[r2SCAN] Ru (P63/mmc), O_i–P_Ru defect pair, 96-atom host supercell, defects separated by 1.67 Å, no host atom adjacent to both, 4 ruthenium atoms next to the oxygen: excess relaxation volume of the pair over the two separated defects combined = -3.4 Å^3, max. displacement of a matrix atom = 0.19 Å, Bader charge on O = -1.27 e, minimum O-Ru distance = 2.10 Å, Bader charge on P = 0.55 e, minimum P-Ru distance = 2.22 Å
[r2SCAN] Fe-doped wurtzite AlN with Fe on 25% of cation sites, fully relaxed, single Al36Fe12N48 SQS, single domain (remark: not checked against measurements; an electronic state is unsure): stress-form piezoelectric constant (e33) = 1.32 C/m2, stress-form piezoelectric constant (e31) = -0.51 C/m2, stress-form piezoelectric constant (e15) = -0.22 C/m2, effective e31 of a clamped film = -0.98 C/m2
[r2SCAN+rVV10] bare W(110), C atom (bonded to 2 H and 2 C, and to W of the surface) of intact adsorbed butanal, coverage 0.88 per nm²: distance from C to its nearest bonded H neighbour = 1.09 Å, largest bond length d(C–H) = 1.16 Å, min. C-C bond distance = 1.51 Å, largest bonded C–C distance = 1.53 Å, adsorbate–substrate bond distance d(C–W) = 2.60 Å, z − z(top heavy atom of the adsorbate-free surface) = 2.6 Å
[r2SCAN+rVV10 on rev-vdW-DF2 geometries] unmodified RuO2 (110) surface, ordered monolayer of the amine C18H39N (R-NH2 → RNH2*, R = octadecyl) (remark: this kind of calculation missed its lab check; r2SCAN+rVV10's magnetism here may be an artefact; at one density or more, without spin, though the layer may be magnetic): coverage Γ of lowest E per molecule (tested at 2.55, 3.4 and 5.1) = 2.55 molecules/nm²
[DD-PBE0 on HSE06 geometries] ZrHfO4 (Pc), H–Ga defect pair (H_i–Ga_Hf), polar orthorhombic phase, Hf and Zr in alternate (001) planes, charge +1, spin 1/2, about C1 symmetry, nucleus: Hf with 7 O at 2.02 to 2.23 Å, 2.02 Å from the atom with the most spin (remark: a lower, rearranged state exists): Voronoi atomic spin population ρ = -0.017 electrons
[LAK on r2SCAN geometries] amorphous oxide of In and Ga in the atomic ratio 1:5, H atom (neighbours Ga at 1.56 Å (which has 3 O); nearest O at 2.35 and 2.43 Å) at an O vacancy holding one H (charge -1; as H on metal; the missing O was bonded to 1 In and 2 Ga; nearest metals Ga at 1.7 Å, In at 1.8 Å, Ga at 2.2 Å, Ga at 3.2 Å and Ga at 3.3 Å) (remark: such values missed their lab check, which had only other elements; a learned potential made the glass; metals trap two of the electrons, and in HSE06 such forms are almost never as stable as charge +1): nuclear quadrupole coupling constant C_Q of ²H = 0.073 MHz, asymmetry parameter of the nuclear quadrupole interaction = 0.13
[r2SCAN] B interstitial segregant at the (112)[1-10] symmetrical tilt grain boundary in C11b-type WSi2, one solute per 0.82 nm² of boundary area (remark: not checked against measurements): E_seg,min (bulk interstitial reference in WSi2, negative = bound) = -1.86 eV
[r2SCAN] Ge dangling bond with mixed back-bonding (two Si, one Ge) near SiO2-covered relaxed Si0.5Ge0.5(001), 0.5 Å into the Si0.5Ge0.5 from interface 2, total charge 0, reaction: Ge• + H2O → Ge-OH + H (remark: one path at one site in one model; the released atom ends up bonded, not free; not checked against measurements): forward reaction barrier = 1.18 eV, reverse barrier = 0.86 eV, energy change of the reaction (products minus reactants) = 0.32 eV
[harmonic transition-state theory on RPBE//rev-vdW-DF2] the reaction Cu(C2H4)* → Cu* + C2H4* on Al/Cu-terminated θ-CuAl2(101): log10 of the forward rate constant in s⁻¹ at 200 °C = 6.0, log10 of the forward rate constant in s⁻¹ at 300 °C = 7.0, log10 of the forward rate constant in s⁻¹ at 400 °C = 7.7, log10(k_rev/s⁻¹) at 300 °C, per site at unit coverages = 9.0
[LAK on r2SCAN geometries] amorphous In-Ga-Zn oxide (In:Ga:Zn = 2:3:1), O atom (bonded to 1 Ga and 2 Zn; 2.69 Å from the defect) at interstitial H (charge +1; as a hydroxyl; nearest metals Ga at 2.3 Å, Zn at 2.5 Å, In at 2.6 Å, Ga at 3.0 Å and In at 3.2 Å) (remark: such values missed their lab check; a learned potential made the glass): C_Q(¹⁷O) = 3.62 MHz
[r2SCAN+rVV10] SF6 on the hydroxylated (111) surface of cubic bixbyite In2O3, 3.4 bridging OH nm⁻², not dissociated, surface concentration 0.56E14 cm-2: E_def(surface) = 0.00 eV, ΔE_def of the adsorbate = 0.00 eV, interaction term of the adsorption energy, with adsorbate and surface in their deformed geometries = -0.41 eV, nonlocal correlation contribution to the adsorption energy (dispersion) = -0.28 eV
[r2SCAN on HSE06 geometries] diamond-cubic Ge, vacancy–Sb defect pair (V_Ge–Sb_Ge), at the measured lattice, charge -2, spin 1/2, about Cs symmetry, nucleus: Sb with 3 Ge at 2.64 to 2.65 Å, part of the defect, 3.37 Å from the atom with the most spin (remark: probably depends on the cell's size): e²qQ/h for ¹²¹Sb = 162 MHz, Voronoi atomic spin population ρ = 0.004 electrons